Task: estimate the PW91 result for R8 Si (R-3).
Answer: ΔE relative to the 2H diamond structure 156.2 meV/atom

Q: What does SCAN give for R8 germanium (remark: doubtful: it includes the strain energy of another functional's geometry)?
A: The ΔE relative to the 2H diamond structure is 152.1 meV/atom.